compound; symmetry; functional; abs. cross section per particle volume (small sphere in water, 400–700 nm) [μm²/μm³]; abs. cross section per particle volume (small sphere in water, 700–1350 nm) [μm²/μm³]
HfPdSi; P-62m; DFT-r2SCAN; 13; 5.0